DFT results

WRuCu2 in Ama2
functional: SevenNet-l3i5 (machine-learned potential)
lowest Γ-point phonon frequency excluding acoustic modes (imaginary reported as negative): 55.34 1/cm

Hg3STe2 in Imm2
functional: PBEsol+D3(BJ)
lowest Γ-point phonon frequency excluding acoustic modes (imaginary reported as negative): 15.82 1/cm

At4AuIn in I-4, No. 82, using the AgInAt4 cell parameters
functional: PET-MAD-S 1.6 (machine-learned potential)
lowest Γ-point phonon frequency excluding acoustic modes (imaginary reported as negative): 14.11 1/cm

Cu2HgSe4Si in I-42m, No. 121, biaxially strained by -1.5% in the (001) plane
functional: PBEsol
lowest Γ-point phonon frequency excluding acoustic modes (imaginary reported as negative): 34.57 1/cm